[PBE] CrNiTe2, (11-20) film, ≈8-Å-thick layer: WF = 4.58 eV
[PBEsol] rutile vanadium(IV) oxide (space group P42/mnm): mean density of states in a window of roughly ±0.2 eV centred on EF = 0.506 states/eV per atom, spin polarisation in the vicinity of the Fermi level = 83.20 %, maximum local spin moment = 0.802 μ_B
[r2SCAN] (001)-oriented rocksalt lead(II) selenide surface (space group Fm-3m), film 12.4 angstroms in thickness: average nearest-neighbour interatomic distance = 2.852 Å, slab thickness d between the centres of the outermost atoms = 9.111 Å, shortest interatomic contact = 2.842 Å
[LDA] Sn4Se5S3 (space group P1): electron effective mass = 0.17 m_0
[optB88-vdW] SnSb (tin antimonide) (space group I-4m2), (100) surface plane, film 15.1 angstroms in thickness: surface energy σ = 0.46 J m-2
[r2SCAN] MgGeTi2O6 (space group R3) (remark: doubtful: it includes the strain energy of another functional's geometry): excess enthalpy over a mechanical mixture of R-3 GeTiO3 and R-3 MgTiO3 = 102.5 meV per atom
[PBE] ordered In0.5Al0.5Bi (space group P-4m2), Si atom occupying an Al lattice site, on 1 of 8 sublattice sites: computed energy gap between occupied and unoccupied states = 0.000 eV
[LDA] CaMgH4 (space group P21/m), (100) surface, 5.8 Å film: conduction band minimum below the vacuum level = 2.90 eV
[PBE] Fe (elemental iron), (111) film, ≈8-Å-thick layer: WF = 3.84 eV
[LDA] Ir5Sn7 (space group I4mm), Sb atom occupying a Sn lattice site (site 2 of 3), 14.3% Sb doping: mean density of states in a window of roughly ±0.4 eV centred on EF = 0.305 states/eV per atom
[PBE0@PBE] BN (boron nitride) (space group P-6m2), sheet, layer count 3: conduction band minimum below the vacuum level = 0.52 eV; vs measured: BN (cubic, F-43m): electron affinity -0.3 eV
[vdW-DF-cx] Sc3AlIn2N6 (space group C2/m): electron effective mass = 0.48 m_0
[PBE+D3] In6As3Sb2P (space group P31m): average volume per atom = 30.9 A^3/atom
[PBE] WMo3SSe7 (space group P3m1), neutral interstitial Cu, 36-atom cell, μi = μi(pure element) (remark: doubtful: it includes the strain energy of another functional's geometry): formation energy = 1.63 eV
[vdW-DF2] Cu2Sb (dicopper antimonide) (space group P4/nmm), (100) surface plane, film 4.0 angstroms in thickness (remark: doubtful: it includes the strain energy of another functional's geometry): surface energy σ = 0.45 J m-2
[HSE06@PBE] (010)-oriented orthorhombic cadmium orthostannate surface, film 9.9 angstroms in thickness: VBM depth below vacuum = 7.15 eV
[LDA] ScVAs2Br2 (space group Pm), sheet, 1-layer slab (remark: doubtful): VBM depth below vacuum = 5.75 eV
[PBE0@PBE] rocksalt magnesia: computed energy band gap = 7.20 eV; vs measured: band gap 8.0 eV (probably optical gap)
[r2SCANh] rutile titania: computed width of the largest electronic gap close to EF = 3.028 eV, computed energy gap between occupied and unoccupied states = 3.028 eV; vs measured: band gap 3.0 eV (rutile)
[PBEsol] BaWO4 (space group I41/amd), (110) surface, 5.7 Å film: conduction band minimum below the vacuum level = 2.49 eV
[SevenNet-l3i5 (machine-learned potential)] C15 ZrMn2, neutral antisite Zr on the Mn sublattice, 24-atom supercell, Zr-rich conditions: formation energy = 1.23 eV
[HSE06@PBE] Sr3As4 (space group Fdd2), (010) surface, 4.4 Å film: conduction band minimum below the vacuum level = 2.10 eV
[r2SCAN] NaYS2 (sodium yttrium sulfide) (space group R-3m), Cd atom occupying a Na lattice site, 25% Cd doping (remark: doubtful: the moment doesn't fit the electron count, so bands are partly filled on this k-mesh): total spin moment ms of the cell = 0.558 μ_B, maximum local spin moment = 0.161 μ_B
[revPBE+D3(BJ)] SrCl2, (010) film, about 13 Å thick, with I for the outermost Cl: VBM depth below vacuum = 6.58 eV